Q: What does r²SCAN give for an O atom (bonded to 2 In, 1 Ga and 1 Zn at 1.93 to 2.26 Å) in a-In–Ga–Zn–O with cation ratio In:Ga:Zn = 4:2:3 (no defects, quench #2) (remark: such values missed their lab check; a learned potential made the glass)?
A: The ¹⁷O C_Q is 2.76 MHz and the electric field gradient asymmetry parameter is 0.78.

Q: What does r2SCAN-D4//PBE0-D3(BJ) give for the gas-phase reaction Ru(MeCp)2 → Ru(MeCp) + MeCp (remark: not checked against measurements)?
A: The molar enthalpy of reaction at 298 K is 561.9 kJ mol⁻¹.

Q: What does LAK on r2SCAN geometries give for a Zn atom (bonded to 5 O at 1.92 to 2.16 Å) in a-In–Ga–Zn–O with cation ratio In:Ga:Zn = 4:1:1 (no defects, quench #2) (remark: such values missed their lab check; a learned potential made the glass)?
A: The ⁶⁷Zn quadrupole coupling constant (C_Q) is -19.4 MHz.

Q: What does harmonic transition-state theory on RPBE//rev-vdW-DF2 give for the reaction CNH* → NH* + C* on Si-terminated NbSi2(10-12)?
A: The base-10 logarithm of the forward reaction rate constant in s⁻¹ at 200 °C is -0.3, the base-10 logarithm of the forward reaction rate constant in s⁻¹ at 300 °C is 2.1 and the base-10 logarithm of the forward reaction rate constant in s⁻¹ at 400 °C is 3.8.